Computed values

Q: What does hybrid DFT (HSE06) give for Si vacancy in NaLi3SiO4 (I41/a) (remark: further charges may be stable)?
A: The charge-state transition level (-2/-3) referenced to the VBM is 4.06 eV, the charge-state transition level (-2/-3) under the CBM is 2.42 eV, the charge-state transition level (-3/-4) referenced to the VBM is 4.32 eV and the charge-state transition level (-3/-4) under the CBM is 2.15 eV.

Task: estimate the r2SCAN+rVV10 with HSE06 band edges result for antisite Cu on the Hg sublattice (Cu(Hg)) in stannite-type Cu2HgSnTe4.
Answer: charge-state transition level (0/-1) referenced to the VBM 0.03 eV and charge-state transition level (0/-1) under the CBM 0.36 eV

Q: What does r2SCAN+rVV10 with HSE06 band edges give for a substitutional Eu impurity at the Bi site (Eu(Bi)) in AcBi3S6 (P21/m) (2e site (0.81, 0.25, 0.52))?
A: The charge-state transition level (0/-1) referenced to the VBM is 1.08 eV and the charge-state transition level (0/-1) under the CBM is 0.96 eV.

Q: What does DD-RSH-CAM give for In on Zn's site in ZnS (P3m1) (site 1b at 1/3 2/3 0.38) (remark: further charges may be stable)?
A: The charge-state transition level (+1/-1) referenced to the VBM is 3.63 eV and the charge-state transition level (+1/-1) under the CBM is 0.47 eV.

Task: estimate the hybrid DFT (HSE06) result for interstitial Te in MgCdTe2 (Pmn21) (remark: further charges may be stable).
Answer: charge-state transition level (+1/0) referenced to the VBM 0.22 eV, charge-state transition level (+1/0) under the CBM 2.13 eV, charge-state transition level (0/-2) referenced to the VBM 2.34 eV and charge-state transition level (0/-2) under the CBM 0.01 eV

Task: estimate the r2SCAN+rVV10 with HSE06 band edges result for a S monovacancy (V(S)) in BiSnBS4 (P21) (on the 2a site, fractional coordinates 0.1, 0.48, 0.92) (remark: further charges may be stable).
Answer: charge-state transition level (+2/+1) referenced to the VBM 0.75 eV, charge-state transition level (+2/+1) under the CBM 1.30 eV, charge-state transition level (+1/0) referenced to the VBM 0.82 eV and charge-state transition level (+1/0) under the CBM 1.24 eV

Task: estimate the PBE0 result for the H–H complex (H(i)–H(i)) in sapphire (Al2O3).
Answer: charge-state transition level (+2/0) referenced to the VBM 4.50 eV and charge-state transition level (0/-2) referenced to the VBM 7.52 eV

Task: estimate the DD-RSH-CAM result for an O monovacancy (V(O)) in Al3O3N (R-3m).
Answer: charge-state transition level (-1/-2) referenced to the VBM 7.05 eV and charge-state transition level (-1/-2) under the CBM 0.26 eV

Task: estimate the hybrid DFT (HSE06) result for interstitial Mo in α-MoO3 (Pnma).
Answer: charge-state transition level (+6/+5) referenced to the VBM 1.38 eV, charge-state transition level (+6/+5) under the CBM 2.17 eV, charge-state transition level (+1/0) referenced to the VBM 2.90 eV and charge-state transition level (+1/0) under the CBM 0.64 eV

Task: estimate the r2SCAN+rVV10 with HSE06 band edges result for H in an interstitial position (H(i)) in zincblende InSb.
Answer: charge-state transition level (+1/0) referenced to the VBM 0.36 eV and charge-state transition level (+1/0) under the CBM 0.00 eV

Q: What does r2SCAN with HSE06 band edges give for a native Zn interstitial (Zn(i)) in wolframite-type ZnWO4 (remark: further charges may be stable)?
A: The charge-state transition level (+2/+1) referenced to the VBM is 3.57 eV and the charge-state transition level (+2/+1) under the CBM is 0.82 eV.

Q: What does r2SCAN with HSE06 band edges give for O vacancy in SrGa2O4 (P21) (site 2a at 0.43 0.17 0.26) (remark: further charges may be stable)?
A: The charge-state transition level (+2/0) referenced to the VBM is 2.30 eV and the charge-state transition level (+2/0) under the CBM is 2.51 eV.

Q: What does PBE0 give for the Be–Li complex (Be(Ga)–Li(Ga)) in monoclinic Ga2O3?
A: The charge-state transition level (0/-1) referenced to the VBM is 1.63 eV, the charge-state transition level (-1/-2) referenced to the VBM is 2.27 eV and the charge-state transition level (-2/-3) referenced to the VBM is 2.69 eV.

Q: What does r2SCAN+rVV10 with HSE06 band edges give for a S monovacancy (V(S)) in HfS2 (R-3m) (remark: further charges may be stable)?
A: The charge-state transition level (+2/+1) referenced to the VBM is 1.70 eV, the charge-state transition level (+2/+1) under the CBM is 0.08 eV, the charge-state transition level (+1/0) referenced to the VBM is 1.76 eV and the charge-state transition level (+1/0) under the CBM is 0.02 eV.

Q: What does hybrid DFT (HSE06) give for a substitutional Ba impurity at the K site (Ba(K)) in KCu4AsS4 (P21)?
A: The charge-state transition level (+1/-1) referenced to the VBM is 1.73 eV and the charge-state transition level (+1/-1) under the CBM is 0.52 eV.

Task: estimate the r2SCAN with HSE06 band edges result for a substitutional F impurity at the O site (F(O)) in ScAlCO (P63mc).
Answer: charge-state transition level (+1/0) referenced to the VBM 2.15 eV and charge-state transition level (+1/0) under the CBM 0.02 eV

Q: What does r2SCAN with HSE06 band edges give for Co on Ga's site in chalcopyrite AgGaSe2 (I-42d)?
A: The charge-state transition level (0/-1) referenced to the VBM is 0.51 eV and the charge-state transition level (0/-1) under the CBM is 0.89 eV.

Q: What does r2SCAN with HSE06 band edges give for a substitutional H impurity at the C site (H(C)) in 3C-SiC (F-43m) (remark: further charges may be stable)?
A: The charge-state transition level (+3/+1) referenced to the VBM is 0.95 eV, the charge-state transition level (+3/+1) under the CBM is 1.28 eV, the charge-state transition level (+1/0) referenced to the VBM is 2.09 eV and the charge-state transition level (+1/0) under the CBM is 0.14 eV.

Q: What does r2SCAN+rVV10 with HSE06 band edges give for a P monovacancy (V(P)) in Ba2CaAl2P4 (C2/m) (Wyckoff site 4i, x = 0.47, y = 0, z = 0.25) (remark: further charges may be stable)?
A: The charge-state transition level (+2/+1) referenced to the VBM is 0.02 eV, the charge-state transition level (+2/+1) under the CBM is 1.00 eV, the charge-state transition level (+1/0) referenced to the VBM is 1.00 eV and the charge-state transition level (+1/0) under the CBM is 0.02 eV.

Q: What does hybrid DFT (HSE06) give for Cd on Ga's site next to interstitial H in zinc-blende GaP (F-43m)?
A: The charge-state transition level (0/-2) referenced to the VBM is 1.95 eV and the charge-state transition level (0/-2) under the CBM is 0.29 eV.

Q: What does DD-RSH-CAM give for a substitutional Al impurity at the Ti site (Al(Ti)) in TiAs2O7 (C2/c) (remark: further charges may be stable)?
A: The charge-state transition level (0/-1) referenced to the VBM is 2.19 eV and the charge-state transition level (0/-1) under the CBM is 4.25 eV.

Task: estimate the hybrid DFT (HSE06) result for antisite Tl on the S sublattice (Tl(S)) in LiTlS (P4/nmm) (remark: further charges may be stable).
Answer: charge-state transition level (+3/+2) referenced to the VBM 0.97 eV, charge-state transition level (+3/+2) under the CBM 0.54 eV, charge-state transition level (+2/+1) referenced to the VBM 1.16 eV and charge-state transition level (+2/+1) under the CBM 0.35 eV

Task: estimate the hybrid DFT (HSE06) result for a substitutional Al impurity at the Zn site (Al(Zn)) in Hg3ZnS4 (P-43m).
Answer: charge-state transition level (+1/0) referenced to the VBM 1.04 eV and charge-state transition level (+1/0) under the CBM 0.00 eV

Task: estimate the r2SCAN with HSE06 band edges result for a substitutional C impurity at the O site (C(O)) in SrAl4O7 (C2/c) (8f (0.19, 0.45, 0.1)).
Answer: charge-state transition level (+4/+3) referenced to the VBM 1.17 eV, charge-state transition level (+4/+3) under the CBM 4.38 eV, charge-state transition level (+3/+2) referenced to the VBM 1.23 eV, charge-state transition level (+3/+2) under the CBM 4.31 eV, charge-state transition level (+2/+1) referenced to the VBM 2.33 eV and charge-state transition level (+2/+1) under the CBM 3.21 eV